Simulation summary

## C_i at the 52.2° Σ75 (3 -4 0)/(2 -11 10) asymmetric GB in NiAl (CsCl type), site ranked 98 of 108 from the most stable by a learned potential, 0.81 solute atoms per nm²
r²SCAN results
remark: may depend on the cell's size
d<sub>min</sub>(C-Ni): 1.77 Å
V<sub>Vor</sub> of solute C: 7.7 Å3